First-principles data

Ca-Mg-Rh compound CaMg4Rh (Pmma, #51), neutral magnesium vacancy (5-fold site), 24-atom cell, chemical potentials of the pure elements by HSE06 (remark: doubtful: it includes the strain energy of another functional's geometry) → formation energy 1.4 eV
Ag3In4Sn (P3m1), neutral N interstitial, 32-atom cell, from the pure elements by HSE06 (remark: doubtful: it includes the strain energy of another functional's geometry) → formation energy 2.1 eV
In4Se3S (Pmm2, #25), neutral antisite sulfur on the selenium sublattice (site 3 of 3), 32-atom cell, chemical potentials of the pure elements by rev-vdW-DF2 (remark: doubtful: it includes the strain energy of another functional's geometry) → formation energy -0.3 eV
CdSnAs2 (P-4m2), neutral Cd-on-As antisite, 32-atom cell, from the pure elements by HSE06 (remark: doubtful: it includes the strain energy of another functional's geometry) → formation energy 1.6 eV
double perovskite Ca2CoTeO6, neutral oxygen vacancy (site 3 of 3), 40-atom cell, chemical potentials of the pure elements by HSE06 → formation energy 3.4 eV
La2RuIrP2O2 (P-4m2, #115), neutral iridium vacancy, 32-atom cell, chemical potentials of the pure elements by MACE-MPA-0 (machine-learned potential) → formation energy 2.0 eV
CaPdO3 (Cmcm), neutral Ca vacancy, 30-atom cell, from the pure elements by optB86b-vdW (remark: doubtful: it includes the strain energy of another functional's geometry) → formation energy 8.3 eV
Ag-Cu-In compound AgCuIn4 (Fmmm, #69), neutral indium vacancy (site 2 of 2), 24-atom cell, chemical potentials of the pure elements by HSE06 (remark: doubtful: it includes the strain energy of another functional's geometry) → formation energy 0.8 eV
Ca2LaAlN (calcium lanthanum aluminum nitride) (P4/mmm, #123), neutral aluminum vacancy, 30-atom cell, chemical potentials of the pure elements by r2SCAN+SOC → formation energy 0.8 eV
Ac2ZnMnO6 (actinium zinc manganese oxide) (C2/m, #12), neutral oxygen vacancy (site 1 of 2), 30-atom cell, chemical potentials of the pure elements by r2SCAN → formation energy 4.5 eV
Sr2ZrTaO6 (P-1), neutral O vacancy (site 3 of 3), 30-atom cell, from the pure elements by HSE06 (remark: doubtful: it includes the strain energy of another functional's geometry) → formation energy 6.5 eV
HfZrGe2 (hafnium zirconium germanide) (R-3m, #166), neutral antisite hafnium on the zirconium sublattice, 28-atom cell, chemical potentials of the pure elements by PBEsol → formation energy 0.3 eV
Nb-Cr compound Nb3Cr (Fm-3m, #225), neutral chromium vacancy, 32-atom simulation cell, Nb-rich chemical potentials by TM → formation energy 3.3 eV
Zr4GaPN2 (P-6m2, #187), neutral native phosphorus interstitial, 32-atom cell, chemical potentials of the pure elements by PBEsol (remark: doubtful: a reported test of magnetic order or of stability may not show what is said of it) → formation energy -0.4 eV
Pt5AgSi (P4/mmm), neutral H interstitial, 28-atom cell, from the pure elements by LDA (remark: doubtful: it includes the strain energy of another functional's geometry) → formation energy -0.5 eV
TiCrC (titanium chromium carbide) (R3m, #160), neutral native chromium interstitial, 36-atom cell, chemical potentials of the pure elements by MACE-MPA-0 (machine-learned potential) → formation energy 2.3 eV
MgPtCu4 (F-43m), neutral Cu vacancy, 24-atom cell, from the pure elements by HSE06 (remark: doubtful: it includes the strain energy of another functional's geometry) → formation energy 0.5 eV
VSnS3Te (P3m1), neutral S interstitial, 24-atom cell, from the pure elements by HSE06+D3(BJ) (remark: doubtful: it includes the strain energy of another functional's geometry) → formation energy 0.5 eV
LaNiGe (lanthanum nickel germanide) (P63/mmc, #194), neutral nickel vacancy, 24-atom cell, chemical potentials of the pure elements by PBEsol → formation energy 1.0 eV
Ta-Pd-Zn compound TaPd6Zn (P4/mmm, #123), neutral carbon interstitial, 32-atom cell, chemical potentials of the pure elements by r2SCAN → formation energy 1.6 eV
HfTiMo2N2 (Pm), neutral B interstitial, 24-atom cell, from the pure elements by optB88-vdW (remark: doubtful: it includes the strain energy of another functional's geometry) → formation energy 0.6 eV
Ca2MnSbO6 (C2/m, #12), neutral hydrogen interstitial, 40-atom cell, chemical potentials of the pure elements by AM05 (remark: not the ground state; doubtful: it includes the strain energy of another functional's geometry) → formation energy 2.9 eV
W2V2S5Te3 (P3m1, #156), neutral tungsten vacancy (next to 6 Te), 36-atom cell, chemical potentials of the pure elements by BEEF-vdW (remark: doubtful: it includes the strain energy of another functional's geometry) → formation energy 2.1 eV
Sr-Pd-In-Sn compound Sr2Pd3InSn4 (P-4m2, #115), neutral tin vacancy (site 3 of 3), 30-atom cell, chemical potentials of the pure elements by HSE06 (remark: doubtful: it includes the strain energy of another functional's geometry) → formation energy 1.1 eV